Computed values

Within HSE06 hybrid DFT, tetragonal Ta$_{2}$CoCu [I4/mmm] is found to have a density of states within about 0.2 eV of the Fermi energy of 0.625 states/eV per atom.

Within DFT (PBEsol), tetragonal Sc$_{3}$Cu$_{4}$ [I4/mmm] (+1.6% (001) biaxial strain, out-of-plane dimension fixed) is found to have a density of states within about 0.2 eV of the Fermi energy of 0.752 states/eV per atom, a spin polarisation in the vicinity of the Fermi level of 35.66 %, a largest local magnetic moment (spin contribution) of 0.178 μ_B, an E$_{strained}$ − E$_{unstrained}$ of 5.270 meV atom⁻¹ and a mean biaxial stress (tension positive) of 3.132 GPa.

AgAuZnGeTe4 [I-4] was studied in r2SCAN meta-GGA, where its density of states within about 0.2 eV of the Fermi energy equals 0.092 states/eV per atom.

Within BLYP, NiAs-type NbS (under 7.5 GPa pressure) is found to have a density of states within about 0.2 eV of the Fermi energy of 0.724 states/eV per atom and an average Fermi velocity of 4.842 10⁵ m/s.

tetragonal CoPtNi$_{2}$Si$_{4}$ [I4mm] (with the lattice vectors of CoPtNi$_{2}$Al$_{4}$) was studied in DFT (PBEsol), where its density of states within about 0.2 eV of the Fermi energy equals 0.429 states/eV per atom.

tetragonal Nb$_{8}$Ru [I4/mmm] (uniaxial [100] strain of -0.5%) was studied in SG4, where its density of states within about 0.2 eV of the Fermi energy equals 0.991 states/eV per atom.

Within DFT (PBEsol), trigonal Ti$_{3}$SbO$_{2}$ [P-3m1] (under 3 GPa pressure) is found to have a density of states within about 0.2 eV of the Fermi energy of 0.817 states/eV per atom.

monoclinic ordered Ta$_{0.2}$Nb$_{0.8}$Ru [P2/m] (uniaxial [001] strain of +0.8%) was studied in r2SCAN meta-GGA, where its density of states within about 0.2 eV of the Fermi energy equals 0.618 states/eV per atom and its uniaxial stress (tension positive) equals 1.827 GPa.